r2SCAN meta-GGA run on V_Si near the nitrided SiO₂/4H-SiC interface on the polar faces, 3.2 Å into 4H-SiC from interface 1, Si face (0001) of 4H-SiC against nitrided SiO₂ (remark: one site in one model; a metastable level in HSE06; the defect moves or rebonds away from this site; a broken-symmetry spin state; the same calculation in HSE06 missed its lab check) finished: 0/-1 trap level above the valence band edge of 4H-SiC = 1.26 eV